Calculated properties

r2SCAN gives Co1 Zr3 (I-42m, #121) a computed energy band gap of 0.0 eV. r2SCAN+rVV10 predicts that C9H7NO (P21/c, #14) has a formation energy of -0.1 eV/atom. r2SCAN predicts that Y2Mo3O12 (C2/c) has an energy separation ΔE to the next valence band of 0.00 eV. r2SCAN predicts that Ca1 Cu2 Y1 (Fm-3m, #225) has a bare conduction-electron plasma energy E_p of 5.57 eV, a position of the lowest plasmon resonance of 10.20 eV, a −ε′/ε″ (633 nm) of 0.26, a solar absorptance of an opaque sample of 36 %, a visible light transmittance of a 10 nm film of 50 % and a mean interband ε″ (800–2500 nm) of 15. r2SCAN gives Li2TbSbSe4 (P2/m) a formation energy of -1.3 eV/atom. r2SCAN predicts that SrNi5In (R-3m) has a partial DOS of Sr 4d states at E_F per eV and Sr atom of 0.18, a partial DOS of Ni 3d states at E_F per eV and Ni atom of 0.62, a partial DOS of In 5s states at E_F per eV and In atom of 0.056 and a partial DOS of In 5p states at E_F per eV and In atom of 0.26. r2SCAN predicts that BaSrAgSn (F-43m) has a perceptual lightness L* of 74, an a* coordinate in CIELAB color space of -5, a CIE b* of -12 and a CIELAB chroma of 13. r2SCAN predicts that Ca2Ni6BP (R-3m) has a plasma energy of 2.52 eV, an rms Fermi velocity ⟨v_F²⟩^(1/2) of 2.29 ×10⁵ m/s, a product of resistivity and mean free path of 19.9 ×10⁻¹⁶ Ω m², a ħω_p,min of 2.47 eV, a largest principal plasma frequency of 2.55 eV and a ρλ product along the best axis of 19.3 ×10⁻¹⁶ Ω m². r2SCAN+U gives F5 Pb1 V1 (I4/m, #87) a formation energy of -2.9 eV/atom. r2SCAN gives manganese mononitride (MnN) (F-43m, #216) an electron occupation of the 3d subshell per manganese atom of 5.2, a centre of gravity of the occupied Mn 3d states with respect to the Fermi energy of -3.41 eV, an electron occupation of the 2p subshell per nitrogen atom of 4.3 and a centre of gravity of the occupied N 2p states with respect to the Fermi energy of -4.96 eV. HSE06 gives C16H16BrF3O2 (P21, #4) a computed E_g^dir of 4.11 eV and a computed E_gap with SO coupling of 4.08 eV. r2SCAN predicts that Ag3 Al8 Ca3 (Immm, #71) has a perceptual lightness L* of 82, an a* coordinate in CIELAB color space of 0.00, a CIE b* of -1 and a CIELAB chroma of 1. r2SCAN+U+rVV10 gives I6 Sn2 V1 (C2/m, #12) a ⟨V_Bader⟩(Sn) of 24.8 Å3, a ⟨V_Bader⟩(V) of 14.0 Å3 and a ⟨V_Bader⟩(I) of 46.6 Å3. r2SCAN+U gives CrVW2O8 (Cmmm) an EFG V_zz (Cr) of -2.60 ×10²¹ V/m², a quadrupole asymmetry parameter for chromium of 0.75, an absolute value of eQV_zz/h at the chromium nucleus of 9.44 MHz, a highest NQR transition frequency for Cr of 5.14 MHz, an EFG V_zz (V) of -7.92 ×10²¹ V/m² and a quadrupole asymmetry parameter for vanadium of 0.72. r2SCAN+rVV10 predicts that defect chalcopyrite CdAl2Te4 has an elastic constant C11 of 48.4 GPa, an elastic constant C12 of 21.0 GPa, an elastic constant C13 of 27.9 GPa, an elastic constant C33 of 48.1 GPa, an elastic constant C44 of 26.8 GPa and an elastic constant C66 of 22.7 GPa. r2SCAN predicts that La1 Zn1 Zr2 (P4mm, #99) has a perceptual lightness L* of 82, an a* coordinate in CIELAB color space of 3, a CIE b* of 3 and a CIELAB chroma of 4. r2SCAN+U+rVV10 shifted to the HSE06 gap predicts that Br4 Cl2 Cr1 Rb2 (Cmme, #67) has a n (E ∥ a, λ = 589 nm) of 1.63, an index of refraction along b at a wavelength of 589 nm of 1.94 and a refractive index n in the crystallographic c direction at λ = 589 nm of 1.71. r2SCAN gives Al3 Rh1 S6 (R-3, #148) a formation energy of -1.0 eV/atom. r2SCAN gives Ti4Sn2CN (P-3m1) an elastic constant C11 of 250 GPa, an elastic constant C12 of 82.6 GPa, an elastic constant C13 of 85.2 GPa, an elastic constant C33 of 283 GPa, an elastic constant C44 of 96.4 GPa and an elastic constant C14 of 0.8 GPa. r2SCAN+rVV10 gives C12H14N2O2S (P21, #4) a nearest-neighbour H–O distance of 0.98 Å, a nearest-neighbour H–N distance of 1.01 Å, a nearest-neighbour C–H distance of 1.08 Å, a nearest-neighbour C–N distance of 1.35 Å, a first-neighbor distance r(C–C) of 1.39 Å and a nearest-neighbour C–O distance of 1.41 Å. HSE06 predicts that Pb4 Po1 S3 (Amm2, #38) has a computed energy band gap of 0.7 eV. r2SCAN gives Cu9 Hf1 In2 (R-3m, #166) an Im ε_inter at ħω = 3 eV of 12 and an Im ε_inter at ħω = 5 eV of 7.0. r2SCAN+rVV10 shifted to the HSE06 gap gives CuC32N8Cl16 (C2/m) a long-wavelength index of refraction of 2.50, a high-frequency dielectric constant ε_∞ of 6.25, a real part of the complex refractive index at 589 nm of 1.76, a long-wavelength refractive-index anisotropy of 1.216, a birefringence Δn at 589 nm of 0.221 and a direct absorption edge (α = 1 μm⁻¹) of 1.34 eV. r2SCAN predicts that In4 Mg9 (I4/m, #87) has a volume-normalized absorption cross section of a small nanosphere in water (400–700 nm) of 5.9 μm²/μm³ and a volume-normalized absorption cross section of a small nanosphere in water (700–1350 nm) of 1.5 μm²/μm³. r2SCAN gives strontium orthophosphate (Sr3(PO4)2) (P21/c, #14) an EFG V_zz (P) of -0.73 ×10²¹ V/m² and a quadrupole asymmetry parameter for phosphorus of 0.79. r2SCAN predicts that Au6 Ca1 Zn2 (P6/mmm, #191) has a reflectance at a wavelength of 450 nm of 63 %, a reflectance at a wavelength of 550 nm of 63 %, a reflectance at a wavelength of 633 nm of 65 % and a reflectance at a wavelength of 650 nm of 65 %. r2SCAN + SOC gives Cl8 In3 Mg1 Na3 (R-3m, #166) a spin-orbit-induced spin splitting in the valence band of 0.00 meV, a spin-splitting parameter α of the valence band of 0.00 eV Å, a conduction band spin-splitting energy of 0.00 meV and a CB spin-splitting coefficient α of 0.00 eV Å. r2SCAN gives In1 Ru5 Si2 Zr2 (P4/mbm, #127) a perceptual lightness L* of 77, an a* coordinate in CIELAB color space of 0.00, a CIE b* of 0.00 and a CIELAB chroma of 0.00. r2SCAN+U+rVV10 gives Br5 Cl2 K3 Mn2 (I4/mmm, #139) a computed energy band gap of 4.0 eV. r2SCAN predicts that Ba3Pd2Cu (Pnma) has a computed energy band gap of 0.0 eV. r2SCAN+rVV10 gives Cs4 Sc1 Se8 Y3 (R-3m, #166) an effective hole mass parallel to the ab plane of 0.51 mₑ and a hole effective mass along the c axis of 4.0 mₑ. r2SCAN predicts that Co3Ru (P-6m2) has a ⟨V_Bader⟩(Co) of 10.9 Å3 and a ⟨V_Bader⟩(Ru) of 13.5 Å3.